HSE06 with independent particles predicts that monoclinic Cu2CdSnSeS3 [Cm] has an independent-particle optical dielectric constant from the HSE06 band structure of 6.94 and an optical absorption coefficient at 248 nm (HSE06 bands) of 56.49 per μm.
HSE06 with independent particles gives tetragonal lithium zinc tin telluride (Li2ZnSnTe4) [I-42m] an independent-particle optical dielectric constant from the HSE06 band structure of 6.75 and an optical absorption coefficient at 248 nm (HSE06 bands) of 76.89 per μm.
HSE06 with independent particles gives monoclinic copper magnesium indium telluride (CuMgInTe3) [Cm] (wavelength: 589) an independent-particle optical dielectric constant from the HSE06 band structure of 7.19.
HSE06 with independent particles predicts that monoclinic gallium selenide (Ga2Se5) [C2/m] has an independent-particle optical dielectric constant from the HSE06 band structure of 8.33 and an optical absorption coefficient at 248 nm (HSE06 bands) of 82.38 per μm.
HSE06 with independent particles gives orthorhombic Cu2GeTeSe2 [Cmc21] an independent-particle optical dielectric constant from the HSE06 band structure of 9.47 and an optical absorption coefficient at 248 nm (HSE06 bands) of 91.49 per μm.